Crystal, Symmetry, Method, Enthalpy of formation [eV/atom], observed
γ-In2Se3, P61, r2SCAN+rVV10, -0.67, In2Se3 (phase not stated): formation enthalpy -82 kcal/mol (298 K)
orthorhombic CuInUS3, Cmcm, r2SCAN+rVV10, -1.08, -
triclinic La2CuO2(O2)2, P-1, r2SCAN+U+rVV10, -2.24, -
orthorhombic InI, Cmcm, r2SCAN+rVV10, -0.52, formation enthalpy -27.8 kcal/mol (298 K)
orthorhombic BaLaY4O8, Pmn2_1, PBEsol, -3.38, -
rhombohedral Bi4Se, R-3m, r2SCAN+D4, -0.13, -
cubic LiPd3H4, Pm-3m, r2SCAN, -0.22, -
LuBiAsCl3, P-3, r2SCAN+rVV10, -1.71, -
tetragonal BeGe2B2O8, I4_1/acd, r2SCAN, -2.17, -
monoclinic Mn2Co5Ir13, Cm, r2SCAN, -0.05, -
rhombohedral EuCu6HfSb6F42, R-3, r2SCAN, -2.44, -
YbSnCl4, P2/m, r2SCAN, -1.84, -
triclinic PbNd6O4(PO4)4, P-1, HSE06, -3.02, -
orthorhombic RbGa5, Pmn2_1, r2SCAN+rVV10, -0.03, -
tetragonal Ba3In2O5Cl2, I4/mmm, r2SCAN+rVV10, -2.60, -
orthorhombic LiAlTe2, Pna2_1, HSE06+D3, -0.79, -